With B3LYP-D4/C-PCM with 12 explicit outer waters, we obtain for [MoO3(O2)]²⁻(aq) (roughly trigonal bipyramidal, singlet, ligand bound by 2 O; ligand, in any protonation state: peroxide) a mean Mo–O_ligand bond distance of 1.987 Å, an average Mo=O bond length of 1.765 Å, a number of hydrogen bonds accepted from the solute by outer-shell water molecules of 0.00 and a number of solute–outer water hydrogen bonds with the solute as acceptor of 8.